1. Heusler AlCo2Ta: PBEsol+DMFT maximum dynamically screened moment of a d shell in the paramagnetic state 0.474 Bohr magnetons, highest instantaneous on-site magnetic moment of the d electrons 1.449 Bohr magnetons
2. Ir7Co (space group Fm-3m), Mn substituting for Co, 1 in 4: PBEsol+DMFT maximum dynamically screened moment of a d shell in the paramagnetic state 2.452 Bohr magnetons, highest instantaneous on-site magnetic moment of the d electrons 3.040 Bohr magnetons
3. γ′-Ni3Al (space group Pm-3m), Rh substituting for Al, 1 in 8: PBEsol+DMFT maximum dynamically screened moment of a d shell in the paramagnetic state 0.236 Bohr magnetons, highest instantaneous on-site magnetic moment of the d electrons 1.250 Bohr magnetons
4. chromium nickel phosphide CrNiP (space group Pnma, #62), (010)-oriented surface, 5.2 Å thick film: PBEsol+DMFT (remark: not the ground state) maximum dynamically screened moment of a d shell in the paramagnetic state 3.705 Bohr magnetons, highest instantaneous on-site magnetic moment of the d electrons 3.898 Bohr magnetons
5. InO4V-V: PBEsol+DMFT maximum dynamically screened moment of a d shell in the paramagnetic state 0.000 Bohr magnetons, highest instantaneous on-site magnetic moment of the d electrons 1.455 Bohr magnetons
6. ordered CrHf0.5Zr0.5N2 (space group R3m, #160), W_Cr center (site 1 of 2), substituted fraction x = 1/8: PBEsol+DMFT maximum dynamically screened moment of a d shell in the paramagnetic state 2.587 Bohr magnetons, highest instantaneous on-site magnetic moment of the d electrons 2.861 Bohr magnetons
7. intermetallic Y2CoAl (space group P4/mmm, #123), Zn_Al center, substituted fraction x = 1/8: PBEsol+DMFT maximum dynamically screened moment of a d shell in the paramagnetic state 0.742 Bohr magnetons, highest instantaneous on-site magnetic moment of the d electrons 1.583 Bohr magnetons
8. Mn2Cr3AlSe8 (space group R-3m), neutral Mn vacancy, 28-atom cell: PBEsol+DMFT maximum dynamically screened moment of a d shell in the paramagnetic state 4.698 Bohr magnetons, highest instantaneous on-site magnetic moment of the d electrons 4.734 Bohr magnetons